Calculated properties

compound  case  method  remark  E_seg at the most favorable segregation site, relative to a substitutional site in bulk Cu (negative if bound) [eV]
fluorine at the Σ3 (112)[11̄0] symmetric tilt grain boundary in fcc copper  one solute atom per 0.63 nm²  DFT-PBEsol  the same calculation in r2SCAN missed its lab check  -0.41